Computed values

According to r2SCAN, monoclinic Hg$_2$MoO$_4$ (mercury molybdenum oxide) in P2$_1$/c, monoclinic has a computed Kane energy E$_P$ of the lowest direct interband transition of 1.56 eV.